Simulation summary

Compound  Space group  Theory  Result
Ca2Ni2P  C2/c  r²SCAN  unscreened plasma energy of the conduction electrons 2.55 eV; minimum unscreened plasma energy over polarizations 1.29 eV; lowest volume plasmon energy E_p 13.61 eV; solar energy absorption of an opaque layer 50 %; daylight transmittance of a 10 nm film 33 %; spectral extent of optical hyperbolicity 0.05 eV
tetragonal ZrP2  I4/mcm, No. 140  r²SCAN  unscreened plasma energy of the conduction electrons 3.19 eV; minimum unscreened plasma energy over polarizations 2.94 eV; lowest volume plasmon energy E_p 19.91 eV; interband absorption edge 0.67 eV; solar energy absorption of an opaque layer 58 %; daylight transmittance of a 10 nm film 29 %
LiY4Se5  I4/m  r²SCAN  unscreened plasma energy of the conduction electrons 4.30 eV; minimum unscreened plasma energy over polarizations 3.68 eV; lowest volume plasmon energy E_p 2.16 eV; photon-energy span of the clear window above the plasmon 1.37 eV; plasmonic figure of merit −ε′/ε″ at 633 nm 0.86; solar energy absorption of an opaque layer 48 %
tetragonal Ag6ZnIn2  P4_2/mnm, No. 136  r²SCAN  unscreened plasma energy of the conduction electrons 7.67 eV; lowest volume plasmon energy E_p 8.79 eV; plasmonic figure of merit −ε′/ε″ at 633 nm 1.6; solar energy absorption of an opaque layer 18 %; daylight transmittance of a 10 nm film 31 %; spectral extent of optical hyperbolicity 0.00 eV